Computed values

DFT-HSE06 gives cobalt substituting for titanium in anatase TiO2 (charge -2, spin 3/2, about C2 symmetry, nucleus: O with 2 Ti at 1.83 to 1.91 Å and 1 Co at 2.03 Å, 2.03 Å from the atom with the most spin, mean of 2 alike) a local p-channel spin population (PAW-sphere projection) of 0.018 electrons. DFT-HSE06 gives gold substituting for zirconium in baddeleyite (ZrO2) (spin-polarized, total moment 1 μB at charge state +2 and 0 μB at charge state +1, not the lowest-energy structure but a metastable one at charge state +1) (remark: from an extrapolated curve; such values missed their lab check) a lattice relaxation energy in charge state +2, starting from the relaxed structure of charge state +1 of 1.00 eV and a Huang–Rhys factor S for relaxation in charge state +2 from the geometry of charge state +1 of 25. optB88-vdW//rev-vdW-DF2 predicts that the reaction CH3OH* → CH3* + OH* on Ru(0001) precovered with 1.3 dmpd per nm² (1.59 nm² cell, dmpd: 2,4-dimethylpentadienyl) (remark: the same calculation in rev-vdW-DF2 missed its lab check on clean surfaces' barriers; a structure isn't fully relaxed) has an activation barrier relative to the adsorbed reactant of 1.44 eV, a reverse activation barrier from the separately adsorbed products of 2.17 eV and an ETS − E(gas-phase reactant) of 0.79 eV. DFT-r2SCAN predicts that a Zn atom (bonded to 4 O; 3.19 Å from the defect) at interstitial H (charge -1; as H on metal; nearest metals Zn at 1.6 Å, Zn at 1.6 Å, Zn at 2.8 Å, Zn at 2.9 Å and Zn at 3.2 Å) in Ga-Zn-O in the amorphous phase (Ga:Zn at. ratio 1:5) (remark: not checked against measurements; a learned potential made the glass; usually not the lowest form at this charge; includes a lasting rearrangement of the glass; without the cell's charged background, about 0.2 eV higher per unit of positive charge; with the core hole its sign may differ) has an initial-state Zn 1s core-level shift (CLS) from the mean Zn binding energy in the defect-free film of -0.43 eV and a ΔEB(Zn 1s, initial state) with respect to the same site in the defect-free cell of -0.18 eV. r2SCAN+rVV10 predicts that an m-Hf0.5Zr0.5O2 (111) slab in vacuum (P21/c, 6 cation layers) (planes alternating Hf and Zr, unpassivated, 2 La substituting Hf plus 1 O vacancy per 49 Å² surface cell, dopants mid-film) (remark: not checked against measurements) has a ΔE_sol(La) (hex. La2O3 in, monoclinic HfO2 out) of 0.834 eV per La and a magnitude of the change in the vacuum-level step ΔE_vac due to doping of 0.52 eV. LAK on r2SCAN geometries predicts that a Ga atom (bonded to 4 O; to 5 O without the defect; 2.51 Å from the defect) at an O vacancy holding one H (charge +1; as H on metal; the missing O was bonded to 2 In, 1 Ga and 1 Zn; nearest metals Zn at 2.0 Å, In at 2.2 Å, In at 2.3 Å, Ga at 2.5 Å and In at 3.3 Å) in amorphous 1:2:1 indium-gallium-zinc oxide (remark: such values missed their lab check; a learned potential made the glass) has a ⁷¹Ga quadrupolar coupling constant C_Q of 12.5 MHz. r2SCAN+rVV10 on rev-vdW-DF2 geometries predicts that an ordered monolayer of the carboxylic acid C8H8O2 (R-COOH → RCOO* + ½ H2, R = benzyl) on bare Ag(111) surface (3.97 molecules/nm², 2 per cell) (remark: this kind of calculation missed its lab check; such changes were mostly too negative) has a work function difference (coated minus uncoated) of -0.05 eV. PBEsol on HSE06 geometries predicts that an O vacancy with added N (charge -1; 5.4 Å into the amorphous Al2O3 from the interface; nearest its centre are N at 0.0 Å, Al at 1.8 Å and Al at 2.0 Å) in a stack of Al2O3 on InGa3Zn2O8 (both amorphous) (remark: atoms' shifts narrowly missed their lab check; one small model of the interface; includes a wider rearrangement of the stack) has an initial-state O 1s BE shift due to the defect for the atom with the 3rd highest of 3 distinct values 2.7 Å from its center of -0.48 eV, an initial-state ΔBE(O 1s) due to the defect (single atom, 2nd highest ΔBE of 3 site types 2.7 Å from defect center) of -0.42 eV, an initial-state O 1s core-level shift (CLS) in binding energy due to the defect for a single atom at 2.7 Å from its centre (highest in value of 3 inequivalent sites there) of -0.18 eV, a defect-induced initial-state O 1s core-level shift for one atom 2.8 Å from the defect center of -0.19 eV, a defect-induced initial-state O 1s core-level shift for one atom 2.9 Å from the defect center of -0.24 eV and a defect-induced initial-state O 1s core-level shift for one atom 3.0 Å from the defect center of -0.25 eV. DFT-r2SCAN gives an O atom (neighbours Zn at 1.86 Å (which has 3 O), Zn at 1.95 Å (4 O), Zn at 2.14 Å (4 O), In at 2.17 Å (5 O); 2.46 Å from the defect) at an O vacancy (charge +2; the missing O was bonded to 1 In and 3 Zn; nearest metals Zn at 2.0 Å, Zn at 2.2 Å, Zn at 2.5 Å, In at 2.6 Å and In at 3.3 Å) in In-Zn-O in the amorphous phase (In:Zn at. ratio 1:5) (remark: such values missed their lab check; a learned potential made the glass) a nuclear quadrupole coupling constant C_Q of ¹⁷O of 3.07 MHz and an asymmetry parameter η of the electric field gradient tensor of 0.32. DFT-HSE06 gives a pair made of a nitrogen interstitial and scandium substituting for aluminum in AlN (charge +1, spin 1, about Cs symmetry, nucleus: Al with 4 N at 1.86 to 1.94 Å, 4.41 Å from the atom with the most spin) (remark: the isotropic part lacks core polarization) a smallest-magnitude principal value of the ²⁷Al hyperfine tensor of 2.31 MHz, an intermediate-magnitude principal value of the ²⁷Al hyperfine tensor of 2.44 MHz and a principal ²⁷Al hyperfine coupling of largest magnitude of 3.85 MHz. r2SCAN ΔSCF gives a pair made of zinc substituting for indium and tin substituting for indium in cubic In2O3 (charge 0, on the In site with 6 O at 2.13 to 2.23 Å and the In site with 6 O at 2.18 Å, atom: O with 1 Sn at 2.05 Å, 2 In at 2.13 to 2.21 Å and 1 Zn at 2.41 Å, 2.1 Å from the defect) (remark: such values missed their lab check) an O 1s binding energy shift with respect to the pristine bulk of -0.05 eV, an initial-state contribution to the O 1s core-level shift relative to the perfect crystal of -0.09 eV and a screening contribution to the O 1s binding-energy shift with respect to the pristine crystal of 0.04 eV. transition-state theory on HSE06-D3(BJ)//r2SCAN+rVV10 predicts that the etch step (*O)3SiF + HF(g) → (*O)2SiF2 + *OH (HF breaking the Si-O back bond) on α-quartz SiO2(10-10) with 7.6 × 10¹⁴ vicinal silanols cm⁻² (in-plane cell area of 1.31 nm²) (remark: r2SCAN+rVV10 missed its lab check on barriers; a lower path may exist) has a log10 of the reaction rate per free site in s⁻¹ from the gas phase at 1 Torr and 250 °C of -10.0, a log10 of the reaction rate per free site in s⁻¹ from the gas phase at 1 Torr and 600 °C of -5.1, a log10 of the forward rate constant (s⁻¹) at 25 °C, starting from the adsorbed reactant of -19.0, a log10 of the forward rate constant (s⁻¹) at 250 °C, starting from the adsorbed reactant of -5.6 and a log10 of the forward rate constant (s⁻¹) at 600 °C, starting from the adsorbed reactant of 1.5. ωB97X-D3(BJ) gives the vapor-phase conversion of Rh(CH2CHCH2)(CO) into RhH(CH2CHCH2)(SH)(CO) via H2S oxidative addition a r(S···H) in the product (cleaved bond) of 2.82 Å, a S–H Mayer bond order in the product (broken bond) of 0.04, a product Rh-S bond length (bond formed by the reaction) of 2.29 Å, a Rh–S Mayer bond order in the product (new bond) of 0.99, a product Rh-H bond length (bond formed by the reaction) of 1.50 Å and a Rh–H Mayer bond order in the product (new bond) of 0.92. LAK on r2SCAN geometries gives an O atom (bonded to 1 In and 3 Zn; 3.24 Å from the defect) at an O vacancy holding one H (charge +1; as H on metal; the missing O was bonded to 4 Zn; nearest metals Zn at 1.9 Å, Zn at 1.9 Å, Zn at 2.4 Å, Zn at 3.1 Å and Zn at 3.2 Å) in In-Zn-O in the amorphous phase (In:Zn at. ratio 1:2) (remark: such values missed their lab check; a learned potential made the glass) a nuclear quadrupole coupling constant C_Q of ¹⁷O of 3.16 MHz. r2SCAN-D4//ωB97X-D3(BJ) predicts that the gas-phase ion-pair formation e⁻ + Nb(SiMe3)F4 → Nb(SiMe3)F3⁺ (rearranged) + F⁻ + e⁻ (remark: not checked against measurements; a ground state's spin is unsure) has a reaction threshold energy from thermochemistry at 0 K of 9.39 eV. DFT-r2SCAN predicts that zinc-blende ZnO doped with 4.17% Li on the cation sublattice and compensated by 2.08% vacancies on the O sublattice (zero pressure, one Zn46Li2O47 SQS) (remark: not checked against measurements) has an energy difference from the wurtzite phase, E − E_wurtzite of 18.1 meV per formula unit.